{"formula": "gaseous c-C5F8", "case": "name: octafluorocyclopentene", "xc": "binary-encounter-Bethe (BEB) theory on G0W0 levels//ωB97X-D3(BJ)", "remark": "this method missed its lab check", "peak total electron-impact ionization cross section [Å²]": 16.3}
{"formula": "gaseous CaMe", "case": "name: methylcalcium", "xc": "binary-encounter-Bethe (BEB) theory on G0W0 levels//ωB97X-D3(BJ)", "remark": "this method missed its lab check", "peak total electron-impact ionization cross section [Å²]": 9.18}
{"formula": "gaseous Mo(iPrCp)H2", "case": "name: dihydrido(isopropylcyclopentadienyl)molybdenum", "xc": "binary-encounter-Bethe (BEB) theory on G0W0 levels//ωB97X-D3(BJ)", "remark": "not checked against measurements", "peak total electron-impact ionization cross section [Å²]": 27.5, "electron energy at the peak of the ionization cross section [eV]": 70}
{"formula": "gaseous SnFI3", "case": "name: fluorotriiodotin", "xc": "binary-encounter-Bethe (BEB) theory on Hartree-Fock orbitals with an ωB97M-V threshold", "remark": "this method missed its lab check", "peak total electron-impact ionization cross section [Å²]": 18.3}
{"formula": "gaseous CoCp(PMe3)", "case": "name: (cyclopentadienyl)(trimethylphosphine)cobalt", "xc": "binary-encounter-Bethe (BEB) theory on G0W0 levels//ωB97X-D3(BJ)", "remark": "not checked against measurements", "peak total electron-impact ionization cross section [Å²]": 31.0, "electron energy at the peak of the ionization cross section [eV]": 76}
{"formula": "gaseous Ir(EtCp)(CO)", "case": "name: carbonyl(ethylcyclopentadienyl)iridium", "xc": "binary-encounter-Bethe (BEB) theory on G0W0 levels//ωB97X-D3(BJ)", "remark": "not checked against measurements; a ground state's spin is unsure", "peak total electron-impact ionization cross section [Å²]": 28.2, "electron energy at the peak of the ionization cross section [eV]": 73}
{"formula": "gaseous SiPh(OMe)", "case": "name: methoxo(phenyl)silicon", "xc": "binary-encounter-Bethe (BEB) theory on Hartree-Fock orbitals with an ωB97M-V threshold", "remark": "this method missed its lab check", "peak total electron-impact ionization cross section [Å²]": 20.2}
{"formula": "gaseous MnMe", "case": "name: methylmanganese", "xc": "binary-encounter-Bethe (BEB) theory on G0W0 levels//ωB97X-D3(BJ)", "remark": "not checked against measurements; a ground state's spin is unsure", "peak total electron-impact ionization cross section [Å²]": 7.63, "electron energy at the peak of the ionization cross section [eV]": 70}
{"formula": "gaseous Al(acac)2", "case": "name: bis(acetylacetonato)aluminium", "xc": "binary-encounter-Bethe (BEB) theory on Hartree-Fock orbitals with an ωB97M-V threshold", "remark": "this method missed its lab check", "peak total electron-impact ionization cross section [Å²]": 30.1}
{"formula": "gaseous AsCl3", "case": "name: arsenic trichloride", "xc": "binary-encounter-Bethe (BEB) theory on G0W0 levels//ωB97X-D3(BJ)", "remark": "this method missed its lab check", "peak total electron-impact ionization cross section [Å²]": 13.8}
{"formula": "gaseous SiCl2(PMe3)", "case": "name: dichloro(trimethylphosphine)silicon", "xc": "binary-encounter-Bethe (BEB) theory on Hartree-Fock orbitals with an ωB97M-V threshold", "remark": "this method missed its lab check", "peak total electron-impact ionization cross section [Å²]": 21.6}
{"formula": "gaseous P(SiMe3)Cl2", "case": "name: dichloro(trimethylsilyl)phosphine", "xc": "binary-encounter-Bethe (BEB) theory on G0W0 levels//ωB97X-D3(BJ)", "remark": "this method missed its lab check", "peak total electron-impact ionization cross section [Å²]": 23.7}